First-principles data

[r2SCAN+rVV10] Ag2Br6W (R-3): power reflection coefficient at 589 nm = 18.67 %, refractive index at 589 nm = 2.237, k (589 nm) = 0.724, refractive index at 193 nm = 2.300, k (193 nm) = 0.873
[B3LYP] AsGaIn2P2 (Cm): theoretical smallest direct gap = 1.392 eV
[rVV10] C5H16N2O10P2 (P-1): longest O bond length in the first coordination shell = 1.722 Å
[PET-OMat-S (machine-learned potential)] FeTi2 (I4/mmm): elastic modulus C44 = 47.19 GPa, ν_VRH = 0.322, longitudinal sound velocity v_l (polycrystalline) = 6.160 km/s, transverse elastic wave velocity in the polycrystal = 3.159 km/s, elastic-constant Debye temperature T_D = 435.6 K
[MACE-MPA-0 (machine-learned potential)] Bi2O6Se (Ccce): mean atomic volume = 14 Å³/atom
[GFN1-xTB (tight binding)] Pd (Fm-3m): G_Hill = 8.46 GPa, VRH-averaged elastic modulus E = 24.92 GPa, elastic modulus C11 = 151.0 GPa, elastic modulus C12 = 148.4 GPa, elastic modulus C44 = 22.53 GPa, ν_VRH = 0.472; vs measured: shear modulus 46.1 GPa (fcc), Young's modulus 117 GPa (99.5% purity), C11 227 GPa (fcc, 300 K), C12 176.1 GPa (fcc), C44 71.7 GPa (single crystal, 300 K, adiabatic), Poisson's ratio 0.39 (fcc)
[MS2] GeO8SiTi2 (I-4), at the lattice parameters of Zr2GeSiO8: theoretical band gap E_g = 2.6 eV
[PET-OMat-S (machine-learned potential)] CuRuScSn (F-43m), at the lattice parameters of ScCoCuSn: G_Hill = 34.06 GPa, VRH-averaged elastic modulus E = 95.79 GPa, elastic modulus C11 = 181.5 GPa, elastic modulus C12 = 165.0 GPa, elastic modulus C44 = 78.32 GPa, ν_VRH = 0.406